Simulation summary

With SevenNet-l3i5 (machine-learned potential), we obtain for triclinic ScSeS [P-1] a Voigt–Reuss–Hill shear modulus of 18.24 GPa, a VRH Young's modulus of 47.50 GPa, a Voigt-Reuss-Hill Poisson ratio ν_VRH of 0.302, a longitudinal sound velocity v_l (polycrystalline) of 4.055 km/s, a speed of sound (shear waves, polycrystal) of 2.159 km/s and a Debye temperature (elastic) of 256.0 K. Calculations on monoclinic TaBa3S6 [C2/m] with MACE-MPA-0 (machine-learned potential) yield a Voigt–Reuss–Hill shear modulus of 11.31 GPa, a VRH Young's modulus of 31.16 GPa, a Voigt-Reuss-Hill Poisson ratio ν_VRH of 0.377, a longitudinal sound velocity v_l (polycrystalline) of 3.663 km/s, a speed of sound (shear waves, polycrystal) of 1.626 km/s and a Debye temperature (elastic) of 174.9 K. With DFT (r2SCAN), we obtain for rhombohedral Sr3As2 [R-3c] a Voigt–Reuss–Hill shear modulus of 14.75 GPa, a VRH Young's modulus of 38.63 GPa, an energy relative to the P-3m1 phase of 16.48 meV per atom, a Voigt-Reuss-Hill Poisson ratio ν_VRH of 0.309 and a longitudinal sound velocity v_l (polycrystalline) of 3.815 km/s. Calculations on tetragonal RuLi4O4 [I4/m] with SevenNet-l3i5 (machine-learned potential) yield a Voigt–Reuss–Hill shear modulus of 27.47 GPa, a VRH Young's modulus of 72.50 GPa, a single-crystal elastic constant C11 of 107.0 GPa, a single-crystal elastic constant C12 of 62.27 GPa, a single-crystal elastic constant C13 of 52.73 GPa and a single-crystal elastic constant C33 of 72.17 GPa. Calculations on monoclinic CdCu2SiSSe3 [Cm] with PET-OMat-S (machine-learned potential) yield a Voigt–Reuss–Hill shear modulus of 24.62 GPa, a VRH Young's modulus of 65.34 GPa, a Voigt-Reuss-Hill Poisson ratio ν_VRH of 0.327, a longitudinal sound velocity v_l (polycrystalline) of 4.357 km/s, a speed of sound (shear waves, polycrystal) of 2.210 km/s and a Debye temperature (elastic) of 262.8 K. With PET-OMat-S (machine-learned potential), we obtain for tetragonal CuNi2Pt4Co [P4mm] a Voigt–Reuss–Hill shear modulus of 81.01 GPa, a VRH Young's modulus of 213.7 GPa, a single-crystal elastic constant C11 of 337.8 GPa, a single-crystal elastic constant C12 of 113.9 GPa, a single-crystal elastic constant C13 of 156.5 GPa and a single-crystal elastic constant C33 of 245.8 GPa. With DFT-PBEsol, we obtain for orthorhombic HgCdMgS3 [C222_1] a Voigt–Reuss–Hill shear modulus of 16.87 GPa, a VRH Young's modulus of 46.24 GPa, a Voigt-Reuss-Hill Poisson ratio ν_VRH of 0.371, a longitudinal sound velocity v_l (polycrystalline) of 4.071 km/s and a speed of sound (shear waves, polycrystal) of 1.845 km/s. With PET-OMat-S (machine-learned potential), we obtain for tetragonal Cu3Li4 [I4/mmm] a Voigt–Reuss–Hill shear modulus of 15.76 GPa, a VRH Young's modulus of 41.17 GPa, a single-crystal elastic constant C11 of 57.72 GPa, a single-crystal elastic constant C12 of 17.07 GPa, a single-crystal elastic constant C13 of 29.73 GPa and a single-crystal elastic constant C33 of 51.40 GPa. With SevenNet-l3i5 (machine-learned potential), we obtain for tetragonal Cr2V5Mn [I4/mmm] a Voigt–Reuss–Hill shear modulus of 57.79 GPa, a VRH Young's modulus of 159.5 GPa, a single-crystal elastic constant C11 of 300.9 GPa, a single-crystal elastic constant C12 of 182.6 GPa, a single-crystal elastic constant C13 of 179.3 GPa and a single-crystal elastic constant C33 of 304.4 GPa. Calculations on rhombohedral Zn2CaBa [R3m] with PET-MAD-S 1.6 (machine-learned potential) yield a Voigt–Reuss–Hill shear modulus of 7.36 GPa, a VRH Young's modulus of 19.37 GPa, a single-crystal elastic constant C11 of 30.45 GPa, a single-crystal elastic constant C12 of 15.14 GPa, a single-crystal elastic constant C13 of 11.79 GPa and a single-crystal elastic constant C33 of 22.39 GPa. With MACE-MPA-0 (machine-learned potential), we obtain for tetragonal CoTa4 [I4/m] a Voigt–Reuss–Hill shear modulus of 45.16 GPa, a VRH Young's modulus of 126.0 GPa, a single-crystal elastic constant C11 of 259.1 GPa, a single-crystal elastic constant C12 of 171.7 GPa, a single-crystal elastic constant C13 of 171.9 GPa and a single-crystal elastic constant C33 of 245.8 GPa. Calculations on rhombohedral Mn2SbBi [R-3m] (on the lattice of Sc2SbBi) with PET-OMat-S (machine-learned potential) yield a Voigt–Reuss–Hill shear modulus of 13.35 GPa, a VRH Young's modulus of 34.74 GPa, a single-crystal elastic constant C11 of 46.79 GPa, a single-crystal elastic constant C12 of 19.86 GPa, a single-crystal elastic constant C13 of 21.76 GPa and a single-crystal elastic constant C33 of 42.03 GPa. With PET-OMat-S (machine-learned potential), we obtain for monoclinic SnCo4Ti8Sb3 [Cm] a Voigt–Reuss–Hill shear modulus of 51.08 GPa, a VRH Young's modulus of 133.3 GPa, a Voigt-Reuss-Hill Poisson ratio ν_VRH of 0.305, a longitudinal sound velocity v_l (polycrystalline) of 5.228 km/s, a speed of sound (shear waves, polycrystal) of 2.768 km/s and a Debye temperature (elastic) of 357.1 K. Calculations on Ba5YC6 [C2/m] with MACE-MPA-0 (machine-learned potential) yield a Voigt–Reuss–Hill shear modulus of 15.78 GPa, a VRH Young's modulus of 42.03 GPa, a Voigt-Reuss-Hill Poisson ratio ν_VRH of 0.332, a longitudinal sound velocity v_l (polycrystalline) of 3.624 km/s, a speed of sound (shear waves, polycrystal) of 1.819 km/s and a Debye temperature (elastic) of 208.9 K. Calculations on FePtPd3Ir3 [Pmm2] with SevenNet-0 (machine-learned potential) yield a Voigt–Reuss–Hill shear modulus of 54.66 GPa, a VRH Young's modulus of 150.6 GPa, a Voigt-Reuss-Hill Poisson ratio ν_VRH of 0.378, a longitudinal sound velocity v_l (polycrystalline) of 4.115 km/s, a speed of sound (shear waves, polycrystal) of 1.825 km/s and a Debye temperature (elastic) of 251.4 K. With PET-OMat-S (machine-learned potential), we obtain for Cd3HgZn4Se8 [R3m] a Voigt–Reuss–Hill shear modulus of 19.81 GPa, a VRH Young's modulus of 52.26 GPa, a single-crystal elastic constant C11 of 76.76 GPa, a single-crystal elastic constant C12 of 33.38 GPa, a single-crystal elastic constant C13 of 30.52 GPa and a single-crystal elastic constant C33 of 90.94 GPa.